Computed values

Compound  Method  Remark  Result
interface of LaInO3 with SrZr0.75Ti0.25O3, coherently strained to (001)-oriented LaInO3  a dielectric-dependent hybrid with spin–orbit coupling  this method failed a lab check: barrier for electrons  E_c(SrZr0.75Ti0.25O3) - E_c(LaInO3) -0.557 eV
interface of CaSnO3 with Ba0.5Pb0.5HfO3, coherently strained to (001)-oriented SrSnO3  a dielectric-dependent hybrid with spin–orbit coupling  this method failed a lab check: barrier for electrons  E_c(Ba0.5Pb0.5HfO3) - E_c(CaSnO3) 0.608 eV